Simulation summary

Calculations on hexagonal KTaTe2 [P-6m2, hexagonal] with DD-r²SCANH with spin-orbit coupling yield a DD-r2SCANH minimum direct gap minus fundamental gap of 0.27 eV.

Calculations on tetragonal NaOTl [I4/m, tetragonal] with DD-r²SCANH with spin-orbit coupling yield a DD-r2SCANH minimum direct gap minus fundamental gap of 0.33 eV.

With DD-r²SCANH with spin-orbit coupling, we obtain for triclinic F3Ge [P-1, triclinic] a DD-r2SCANH minimum direct gap minus fundamental gap of 0.30 eV.

With DD-r²SCANH with spin-orbit coupling, we obtain for sulvanite copper niobium selenide a DD-r2SCANH minimum direct gap minus fundamental gap of 0.50 eV.

Calculations on In3AsSe3 [R3m] with DD-r²SCANH with spin-orbit coupling yield a DD-r2SCANH minimum direct gap minus fundamental gap of 0.04 eV.

Calculations on LiInS2 [Pmc21] with DD-r²SCANH with spin-orbit coupling yield a DD-r2SCANH minimum direct gap minus fundamental gap of 0.00 eV.

With DD-r²SCANH, we obtain for monoclinic F4HN [P21, monoclinic] a DD-r2SCANH minimum direct gap minus fundamental gap of 0.05 eV.

With DD-r²SCANH with spin-orbit coupling, we obtain for Ca6La6O3(BO3)8 [P-62m] a DD-r2SCANH minimum direct gap minus fundamental gap of 0.00 eV.

With DD-r²SCANH, we obtain for rhombohedral Al3B4O12Sc [R32, rhombohedral] a DD-r2SCANH minimum direct gap minus fundamental gap of 0.03 eV.

With DD-r²SCANH with spin-orbit coupling, we obtain for tetragonal Ba2N2Zn [I4/mmm, tetragonal] a DD-r2SCANH minimum direct gap minus fundamental gap of 0.08 eV.

With DD-r²SCANH with spin-orbit coupling, we obtain for monoclinic IInTe [P21/c, monoclinic] a DD-r2SCANH minimum direct gap minus fundamental gap of 0.00 eV.

Calculations on monoclinic IMgSbSe2 [C2/m, monoclinic] with DD-r²SCANH with spin-orbit coupling yield a DD-r2SCANH minimum direct gap minus fundamental gap of 0.00 eV.

Calculations on CsLaW2O8 [I-4] with DD-r²SCANH with spin-orbit coupling yield a DD-r2SCANH minimum direct gap minus fundamental gap of 0.15 eV.

With DD-r²SCANH with spin-orbit coupling, we obtain for anti-Ruddlesden-Popper I2Na4O a DD-r2SCANH minimum direct gap minus fundamental gap of 0.00 eV.

Calculations on tetragonal PRbZn [P4/nmm, tetragonal] with DD-r²SCANH with spin-orbit coupling yield a DD-r2SCANH minimum direct gap minus fundamental gap of 0.05 eV.

Calculations on cubic CaH6IrNa [F-43m, cubic] with DD-r²SCANH with spin-orbit coupling yield a DD-r2SCANH minimum direct gap minus fundamental gap of 0.06 eV.